Formula  Symmetry  Case  Method  Result
Ti8CN3  P2/m  +4.5% uniaxial strain along [010]  PET-MAD-S 1.6 (machine-learned potential)  total energy per atom referenced to zero strain 23.95 meV/atom; uniaxial tensile stress (negative in compression) 13.01 GPa
Bi2Ba2O5  P2_1/c  +2.4% biaxial strain in the (001) plane  GGA-PBE  total energy per atom referenced to zero strain 6.202 meV/atom; mean in-plane stress σ_∥ (positive = tensile) 2.196 GPa
In4Ga2P3As3  Cm  -1.5% biaxial strain in the (001) plane, other dimensions held  PET-MAD-S 1.6 (machine-learned potential)  total energy per atom referenced to zero strain 5.568 meV/atom; mean in-plane stress σ_∥ (positive = tensile) -2.450 GPa
GaInPAs  R3m  -1% biaxial strain in the (0001) plane  GGA-PBE  total energy per atom referenced to zero strain 2.228 meV/atom; mean in-plane stress σ_∥ (positive = tensile) -1.381 GPa
InGaO3  R3c  +4.5% uniaxial strain along [0001], other dimensions held  r²SCAN  total energy per atom referenced to zero strain 16.81 meV/atom; uniaxial tensile stress (negative in compression) 10.59 GPa
hexagonal diamond elemental silicon  P6_3/mmc  -0.5% biaxial strain in the (10-10) plane  spline MEAM (force field)  total energy per atom referenced to zero strain 0.654 meV/atom; mean in-plane stress σ_∥ (positive = tensile) -1.039 GPa
chalcopyrite CdSiAs2  I-42d  +4.5% biaxial strain in the (001) plane, other dimensions held  GGA-PBE  total energy per atom referenced to zero strain 36.80 meV/atom; mean in-plane stress σ_∥ (positive = tensile) 4.850 GPa
Sc3InN4  R-3m  -3% uniaxial strain along [0001]  PET-MAD-S 1.6 (machine-learned potential)  total energy per atom referenced to zero strain 11.98 meV/atom; uniaxial tensile stress (negative in compression) -11.15 GPa
HfSSe  P2/m  -1.5% biaxial strain in the (100) plane  DFT-LDA  total energy per atom referenced to zero strain 5.973 meV/atom; mean in-plane stress σ_∥ (positive = tensile) -2.581 GPa
TiCoNiSi6  P3m1  +2% uniaxial strain along [1-100]  SevenNet-0 (machine-learned potential)  total energy per atom referenced to zero strain 1.499 meV/atom; uniaxial tensile stress (negative in compression) 1.669 GPa
Sn3SiGe4  Cm  -0.5% biaxial strain in the (001) plane  r²SCAN  total energy per atom referenced to zero strain 0.486 meV/atom; mean in-plane stress σ_∥ (positive = tensile) -0.587 GPa
Zn5Pt3  Pmm2  +1.5% biaxial strain in the (001) plane  MACE-MPA-0 (machine-learned potential)  total energy per atom referenced to zero strain 3.483 meV/atom; mean in-plane stress σ_∥ (positive = tensile) 2.479 GPa